We ran DFT (PBEsol) on Hf3NbC2N2 (P4mm) and found that its density of electronic states g(E) within roughly 0.2 eV on either side of the Fermi level is 0.279 states/eV per atom, its G_Hill is 178.0 GPa, its Young's modulus (Voigt–Reuss–Hill average) is 438.9 GPa, its elastic stiffness constant C11 is 489.7 GPa, its elastic stiffness constant C12 is 227.4 GPa and its elastic stiffness constant C13 is 109.9 GPa.

We ran r2SCAN+SOC on V2PdAuS4 (P-3m1) and found that its density of electronic states g(E) within roughly 0.2 eV on either side of the Fermi level is 0.403 states/eV per atom.

When Ta4WTi (P4/mmm) is calculated with SCAN, the density of electronic states g(E) within roughly 0.2 eV on either side of the Fermi level is 1.427 states/eV per atom.

We ran HSE06 hybrid DFT on TiV2Ru (Immm) and found that its density of electronic states g(E) within roughly 0.2 eV on either side of the Fermi level is 0.428 states/eV per atom and its average vF is 5.909 10⁵ m/s.

We ran HSE06 hybrid DFT on Y4SbP2Se (P2/m) and found that its density of electronic states g(E) within roughly 0.2 eV on either side of the Fermi level is 0.221 states/eV per atom.

We ran MS1 on CoAl4 (I4/mmm) and found that its density of electronic states g(E) within roughly 0.2 eV on either side of the Fermi level is 0.380 states/eV per atom.

We ran mBEEF on Ta5Cr (P4/mmm) and found that its density of electronic states g(E) within roughly 0.2 eV on either side of the Fermi level is 1.220 states/eV per atom.

We ran v2-sregTM on Cu3SbS4 (P-43m) (+2.4% [111] uniaxial strain) and found that its density of electronic states g(E) within roughly 0.2 eV on either side of the Fermi level is 0.271 states/eV per atom.